compound, symmetry, case, theory, remark, result, measured
3R-CCl₂Lu₂, -, "2D sheet, 1L", HSE06+D3, -, ionization energy 6.21 eV, -
FeGaIrTi, #216, -, HSE12s, -, computed band gap 1.72 eV, -
Zr4CoNi3Bi4, P-43m, -, PBEsol, doubtful, energy of mixing from ZrNiBi and ZrCoBi in the F-43m structure -3.508 meV/atom, -
SrMg5, P6/mmm, "Ba substituting for Sr, 1 in 12", HSE06, -, substitution energy -0.13 eV, -
Cu₂Hf₃PtZn₃(101̄0) slab, #189, 5.9 Å thick film, r2SCAN+SOC, -, computed band gap 0.00 eV, -
I₄MgV, -, "neutral iodine vacancy (next to 1 Mg and 2 V) in a sheet, 36-atom cell, chemical potentials of the pure elements", r2SCAN, -, formation energy 3.41 eV, -
Fe₂Sb₃(101̄1) slab, #167, 10.4 Å thick film, HISS, -, density of states within about 0.2 eV of the Fermi level 0.221 states/eV per atom; spin polarisation near the Fermi level 29.10 %; largest spin moment on one atom 2.946 μB, -
Cu₅GePd₆(0 1 0) slab, #65, 12.6 Å thick film, r2SCAN+D3(BJ)-ATM, doubtful: it includes the strain energy of another functional's geometry, surface energy 1.85 J/m², -
Bi₂La₆Zn(101̄0) slab, #189, 7.5 Å thick film, r2SCAN, -, computed band gap 0.00 eV, -
MgSc2RuC, P4/mmm, "neutral Sc vacancy, 30-atom cell", HSE06, -, density of states within about 0.4 eV of the Fermi level 0.320 states/eV per atom, -
ordered Hf₀.₅Zr₀.₅IrSb, #111, -, PBEsol, -, transverse speed of sound in a polycrystal 2.356 km/s; elastic Debye temperature 283.7 K, -
Al₇AsP₆, #44, "tin-for-aluminum substitution (site 1 of 4), 1/14 substitution", HSE06, doubtful: it includes the strain energy of another functional's geometry, substitution energy 2.44 eV, -
Fe₂Ga₂S₅, -, "indium-for-iron substitution in a sheet, 1/8 substitution", LDA, "not the ground state; doubtful: the cells may be in different spin or electronic states, so their differences needn't come from the stated change", density of states within about 0.4 eV of the Fermi level 0.592 states/eV per atom, -
CCoZr, #189, "neutral carbon vacancy (9-fold site), 27-atom supercell", r2SCAN, -, mean outward shift of the defect site's first shell of neighbours 0.040 Å; largest shift of a host atom 0.330 Å, -
Ag₃Pt(112̄0) slab, #166, 5.6 Å thick film, HSE06, -, computed band gap 0.00 eV, -
Hf₂Mg₂Ti(1 1 0) slab, #139, 8.5 Å thick film, r2SCAN, -, surface energy 1.54 J/m², -
BaAgF5, P-1, "(100) surface, 8.3 Å film", r2SCAN, -, surface energy 0.42 J/m², -
Hf₂N₄NbV(0 1 0) slab, #8, 7.8 Å thick film, PET-OMat-S (machine-learned potential), -, surface energy 2.30 J/m², -
InRu₃V₂, #123, "neutral indium-on-vanadium antisite, 24-atom supercell", PBEsol, -, density of states within about 0.4 eV of the Fermi level 0.822 states/eV per atom, -
PbI2, Cmc21, -, r2SCAN+rVV10, -, bulk modulus 14 GPa, "PbI2 (CdI2 type, P-3m1): bulk modulus 15.44 GPa (298 K, adiabatic, Hill average of single-crystal elastic constants, Brillouin scattering)"
BPSe4, I-4, "(100) surface, 8.4 Å film", PBEsol, -, surface energy 0.50 J/m², -
PtS₂(0 0 1) slab, #227, 10.0 Å thick film, HLE17, -, ionization energy 7.11 eV, -
B2 CoGa, Pm-3m, "Sn substituting for Ga, 1 in 16", PET-OMat-S (machine-learned potential), -, substitution energy 1.18 eV, -
Al₂Ni₅Pd₆Pt₃, #5, -, EAM (force field), -, volume 13.7 Å³ per atom, -